Computed values

crystal; system; functional; remark; result
adsorbate-free Pt(111); one impact of a neutral 6.8 eV Xe atom, angle to normal: 30°, impact parameters: 1.34 Å and 1.09 Å (two top-layer Pt atoms), slab temperature: 0 K; r2SCAN molecular dynamics; one trajectory, not a mean; "kinetic energy of the atoms that stay (at the run's end, after 414 fs) 1.26 eV; gain in potential energy (at the run's end, after 414 fs) 1.47 eV; energy carried off by the damping that stands for the surrounding solid (at the run's end, after 414 fs) 0.66 eV"
rearranged form of amorphous SiO2 with F; one impact of a neutral 25 eV H atom, incident along the normal, aimed at a point 0.1 Å from the highest Si atom, on a line that passes 0.89 Å from F 0.8 Å above the top and 0.10 Å from Si 0.4 Å below the top, slab at 0 K; r2SCAN molecular dynamics; "one trajectory, not a mean; a learned potential made the glass"; "kinetic energy of the atoms that stay (at the run's end, after 71 fs) 0.76 eV; gain in potential energy (at the run's end, after 71 fs) 1.45 eV; energy carried off by the damping that stands for the surrounding solid (at the run's end, after 71 fs) 0.01 eV"
adsorbate-free W(100); one impact of a neutral 8 eV He atom, incident along the normal, on a line that passes 0.70 Å from W at the top and 1.57 Å from W 1.5 Å below the top, slab at 0 K; r2SCAN molecular dynamics; one trajectory, not a mean; "kinetic energy of the atoms that stay (at the run's end, after 114 fs) 0.12 eV; gain in potential energy (at the run's end, after 114 fs) 0.23 eV; energy carried off by the damping that stands for the surrounding solid (at the run's end, after 114 fs) 0.01 eV"
F-Si(100)(2×1) with one Si-F bond on each dimer atom; one impact of a neutral 5 eV Cl atom, incident along the normal, on a line that passes 1.31 Å from Si 2.5 Å below the top and 0.63 Å from Si 3.9 Å below the top, slab at 0 K; r2SCAN molecular dynamics; "the total energy wasn't well conserved; one trajectory, not a mean"; "kinetic energy of the atoms that stay (at the run's end, after 314 fs) 2.74 eV; gain in potential energy (at the run's end, after 314 fs) 1.67 eV; energy carried off by the damping that stands for the surrounding solid (at the run's end, after 314 fs) 0.70 eV"